Relaxed structures from a DFT study of the gas-phase abstraction Rh(C2H4)2(acac) + O → Rh(CH3C(O)CHC(CH2)O)(C2H4)2 + OH; acac: acetylacetonate

They can include metastable forms and fragments. Learned potentials proposed many of the starting structures.

The products' complex (9 C, 15 H, 3 O and 1 Rh atoms, triplet), relaxed in ωB97X-D3(BJ):
28
pbc="F F F"
Rh -0.487 -0.493 -0.63
C 0.02 -2.444 -1.422
H 1.108 -2.497 -1.323
H -0.38 -2.591 -2.428
C -0.792 -2.597 -0.309
H -1.855 -2.826 -0.405
H -0.367 -2.745 0.686
C -1.47 -0.093 -2.486
H -1.296 -0.873 -3.231
H -1.148 0.915 -2.765
C -2.413 -0.265 -1.472
H -2.986 -1.192 -1.386
H -2.849 0.603 -0.972
C 0.103 3.541 0.527
H -1.846 0.366 1.302
H 0.68 4.127 1.245
H -0.636 4.035 -0.107
C 0.301 2.129 0.404
O -0.426 1.518 -0.477
C 1.278 1.538 1.237
H 1.781 2.201 1.942
C 1.721 0.196 1.201
C 2.836 -0.232 2.125
H 3.577 -0.815 1.559
H 2.406 -0.898 2.891
H 3.325 0.615 2.622
O 1.269 -0.709 0.443
O -1.455 -0.514 1.229

The reactants' complex (9 C, 15 H, 3 O and 1 Rh atoms, triplet), relaxed in ωB97X-D3(BJ):
28
pbc="F F F"
Rh -0.627 -0.508 -0.615
C -0.74 -2.567 -1.109
H -1.783 -2.89 -1.178
H -0.146 -3.065 -0.339
C -0.124 -1.901 -2.167
H 0.967 -1.865 -2.229
H -0.661 -1.703 -3.098
C -2.191 0.239 -1.902
H -2.236 -0.319 -2.841
H -1.983 1.309 -1.985
C -2.769 -0.273 -0.75
H -3.249 -1.254 -0.742
H -3.01 0.384 0.09
C -0.024 3.155 1.588
H -0.937 3.071 2.197
H 0.798 3.518 2.219
H -0.228 3.883 0.788
C 0.263 1.805 0.975
O -0.6 1.411 0.132
C 1.43 1.115 1.358
H 2.071 1.603 2.092
C 1.88 -0.106 0.84
C 3.216 -0.651 1.286
H 3.849 -0.823 0.402
H 3.055 -1.626 1.77
H 3.733 0.021 1.983
O 1.278 -0.843 -0.011
O -1.235 -1.121 1.247
